DFT results

Calculations on P42/nmc Hf0.5Zr0.5O2 containing 6.25 cation% La, compensating O vacancies on 1.56% and further uncompensated O vacancies on 1.56% of the O sites (stress-free, one quasi-random Hf15Zr15La2O62 cell) with r2SCAN+rVV10 (remark: the tetragonal cell is distorted, and is tetragonal only on average) yield a mean bond length at O sites of 2.152 Å.